Calculated properties

When a (100) slab of AgZnPO4 (silver zinc phosphate) in I-4, #82 (12.8 Å thick film) is calculated with HSE, the surface energy per unit area is 0.54 J/m2. We ran MS-B86bl on the (100) surface of BaMgBiH in P4/nmm (9.4 Å film) (remark: doubtful: it includes the strain energy of another functional's geometry) and found that its surface energy per unit area is 0.53 J/m2.